Simulation summary

O interstitial in amorphous In-Ga-Zn-O (In:Ga:Zn = 2:1:3), at a site where it rests at charge 0 as a peroxide ion, with O bonded to Zn at 1.95 Å, Zn at 2.13 Å, In at 2.24 Å, and O bonded to Zn at 2.02 Å, Ga at 2.16 Å, Zn at 2.47 Å, Fermi level at the conduction band minimum, against ½O2; r²SCAN (remark: a learned potential made the glass; not checked against measurements, and a related check on crystals missed; one site in one model); E_f (q = 0): 0.67 eV
Rh self-diffusion along the coincidence interface of Rh(111) with N-terminated WC-type TaN(0001), coincidence-site match of 16:13 surface cells, θ = 13.9°, TaN strain 1.5%, 1.5%; r²SCAN (remark: this method missed its lab check; an idealized interface); sum of migration energy along [-101] and any defect formation energy: 1.84 eV; sum of migration energy along [1-21] and any defect formation energy: 1.84 eV
gas-phase dissociation SiH2(OH2)⁻ (in loosely held pieces) → SiH(OH2)⁻ (as loosely held pieces) + H; ωB97M-V//ωB97X-D3(BJ) (remark: not checked against measurements); reaction energy for dissociation at 0 K: 3.19 eV
gaseous Hf(NEtMe)3, name: tris(ethylmethylamido)hafnium; ωB97X-D3(BJ); shortest Hf–N bond length (central atom to ligand): 2.033 Å; longest Hf–N distance from the central atom to a ligand: 2.051 Å; min ∠N-Hf-N: 109 deg; largest nitrogen–hafnium–nitrogen bond angle: 116 deg
H-terminated Si(100)-(2×1) (one H per dimer atom), etch step (*Si)2(*SiH)SiF + HF(g) + H2O(g) → (*Si)2SiF2 + *SiH2 + H2O(g) (HF breaking the Si-Si dimer bond, with H2O as the proton's relay; doped with As; As in place of a subsurface Si, two bonds from the site), periodic slab with a lateral area of 1.18 nm²; r2SCAN+rVV10 (remark: a state is metallic, and so sensitive to the k-mesh; the saddle covers only part of the step); difference in outward supercell dipole between the transition state and the starting surface (TS minus surface): 0.45 e Å; Hirshfeld (stockholder) charge of the reacting fluorine atom in the activated complex: -0.16 e; Hirshfeld (stockholder) charge of the reacting oxygen atom in the activated complex: -0.08 e
BH2OC(CH3)(CHC(CH3)(O))(ads) → BHOC(CH3)(CHC(CH3)(O))(ads) + H(ads) on Rh(211); harmonic transition-state theory on optB88-vdW//rev-vdW-DF2 (remark: the same calculation in rev-vdW-DF2 missed its lab check on barriers; a bond is so stretched that an adsorbate may be little more than its pieces); log10 of the reverse rate coefficient in s⁻¹ per surface site at 300 °C, for unit coverages of the reacting species: 8.3
interstitial H in amorphous In-Ga-Zn oxide (In:Ga:Zn = 1:2:1), charge -1, with H bonded to Zn at 1.69 Å, Ga at 1.88 Å, and 2.47 Å from the nearest O; r²SCAN (remark: a learned potential made the glass; this method's wavenumbers just missed their lab check); highest H vibrational frequency in the harmonic approximation: 1349 cm-1; Bader net charge on hydrogen: -0.48 e
methyl-terminated amorphous SiO2 with residual OH (2.8 Si-CH3 and 1.4 OH per nm²), a model of SiOCH, TiBr4 adsorbed on a full inhibitor layer of (dimethylamino)trimethylsilane (bound by SiMe3(NMe2) + H* → SiC3H9* + C2H7N; 0.7 per nm²), lateral cell area: 1.45 nm²; ωB97M-V//r2SCAN+rVV10 (remark: not checked against measurements; one patch of a glass that a learned potential made; the slab may have a lower form); adsorption energy of the intact molecule, negative when bound: -0.57 eV
reaction Mo(CH2CHCH2)Cp(CO)2(g) + 18 N2O(g) → Mo(s) + 10 CO2(g) + 5 H2(g) + 18 N2(g); optB88-vdW//rev-vdW-DF2 (remark: this method missed its lab check, putting depositions too far uphill); ZPE-uncorrected reaction energy (electronic energies only): -42.95 eV; ΔG_rxn (200 °C, each gas at 1 bar): -53.83 eV; ΔG_rxn (300 °C, each gas at 1 bar): -55.76 eV; ΔG_rxn (400 °C, each gas at 1 bar): -57.72 eV
single substitutional Ta impurity in the surface plane of Pd(100); rev-vdW-DF2 (remark: this method missed its lab check on pure metals); formation energy of substitutional Ta on the Pd site (referenced to the elemental solids): -2.04 eV; segregation energy relative to the equivalent site 3.9 Å below the surface (negative if this site is favored): 1.10 eV
isolated neutral Ag–Sb atom pair, energetically lowest electronic state obtained; scalar-relativistic r2SCAN; HOMO energy at 0.35 Å: -4.04 eV; HOMO energy at 0.4 Å: -4.85 eV; HOMO energy at 0.45 Å: -5.23 eV; HOMO energy at 0.5 Å: -6.14 eV; HOMO energy at 0.6 Å: -4.58 eV; HOMO energy at 0.7 Å: -4.02 eV
reaction RhCp(CO)2(g) + 2 AlH3(N(CH3)3)(g) → RhAl(s) + AlCp(g) + 2 N(CH3)3(g) + 2 CO(g) + 3 H2(g); optB88-vdW//rev-vdW-DF2 (remark: this method missed its lab check, putting depositions too far uphill); ZPE-uncorrected reaction energy (electronic energies only): 0.18 eV; ΔG_rxn (200 °C, each gas at 1 bar): -3.07 eV; ΔG_rxn (300 °C, each gas at 1 bar): -3.70 eV; ΔG_rxn (400 °C, each gas at 1 bar): -4.32 eV